Calculations on ordered Hf0.5Zr0.5Cl4 [Cc] with r2SCAN+rVV10 yield a mean refractive index change per unit pressure of 55.68 10⁻³ per GPa, a largest stress-optical coefficient of 11.94 per TPa, a highest AO figure of merit for longitudinal acoustic waves of 78.43 10⁻¹⁵ s³/kg and a maximum n⁷p²/(ρv) for Brillouin scattering of 671 10⁻⁹ m² s/kg.
With HSE, we obtain for magnesium peroxide [Pa-3] an E_f of -1.73 eV per atom. In experiments on it, the formation enthalpy is -148.9 kcal/mol (298 K).